DFT results

NaBaZr2O6 in P4/mmm (on the lattice of NaBaNb2O6) was studied in DFT-LDA, where its density of states within about 0.2 eV of the Fermi level equals 0.711 states/eV per atom.
CdSnAsSb in R3m (+3% uniaxial strain along [0001]) was studied in OFR2, where its density of states within about 0.2 eV of the Fermi level equals 0.071 states/eV per atom, its energy relative to the unstrained cell equals 4.537 meV/atom and its uniaxial stress, positive in tension equals 1.853 GPa.
Within HSE06 hybrid DFT, TiMoInC in P6₃mc is found to have a density of states within about 0.2 eV of the Fermi level of 0.300 states/eV per atom.
Within r2SCAN meta-GGA, Hf₂CCd in R3m (cell parameters taken from Hf₂CSn) is found to have a density of states within about 0.2 eV of the Fermi level of 0.540 states/eV per atom, a mean Fermi velocity of 3.903 10⁵ m/s, a Drude plasma energy (mean over directions) of 3.990 eV, a Drude plasma energy (in the basal plane) of 4.565 eV, a Drude plasma energy (along c) of 2.467 eV and a resistivity times mean free path, ρλ (mean over directions) of 15.46 10⁻¹⁶ Ω m².
Hf₂AlN₃ in Immm was studied in r2SCAN meta-GGA, where its density of states within about 0.2 eV of the Fermi level equals 0.219 states/eV per atom.
V2Se3 in R-3c was studied in r2SCAN meta-GGA (remark: not the ground state; doubtful), where its density of states within about 0.2 eV of the Fermi level equals 0.837 states/eV per atom.
LaCuAu₂ in I4/mmm was studied in WC+SOC, where its density of states within about 0.2 eV of the Fermi level equals 0.415 states/eV per atom and its mean Fermi velocity equals 6.210 10⁵ m/s.
SrCaPtCu in F4̄3m was studied in DFT-LDA, where its density of states within about 0.2 eV of the Fermi level equals 0.531 states/eV per atom and its mean Fermi velocity equals 5.939 10⁵ m/s.
Within HSE06 hybrid DFT, MgRh₂B₂ in I4/mmm is found to have a density of states within about 0.2 eV of the Fermi level of 0.101 states/eV per atom.
Experiment gives unstrained MnPt3 (Cu3Au type, Pm-3m) an ordered moment of 3.6 μB (for Mn, 77 K, atomically ordered). Cu3Au-type MnPt₃ ((111)-plane biaxial strain: +2%, cell clamped out of plane) was studied in DFT (PBEsol), where its density of states within about 0.2 eV of the Fermi level equals 0.835 states/eV per atom, its mean Fermi velocity equals 3.977 10⁵ m/s, its spin polarisation near the Fermi level equals 25.47 %, its largest spin moment on one atom equals 3.849 μB, its energy relative to the unstrained cell equals 19.57 meV/atom and its mean in-plane stress, positive in tension equals 10.08 GPa.
Within r2SCAN meta-GGA, La₂Ag₂O₅ in C2/m is found to have a density of states within about 0.2 eV of the Fermi level of 0.265 states/eV per atom.
BS in Fm3̄m was studied in mBEEF, where its density of states within about 0.2 eV of the Fermi level equals 0.262 states/eV per atom and its mean Fermi velocity equals 13.53 10⁵ m/s.